DFT results

[optB88-vdW//rev-vdW-DF2] SiH₃N(CH₃)₂ adsorbed on the Si-terminated NbSi₂(101̄2) surface pre-covered by 6.5 Br nm⁻², 1.53 nm² cell (remark: a rough estimate, and no saddle; the path's top lies elsewhere): energy to press the molecule through the layer, relative to the gas = 0.55 eV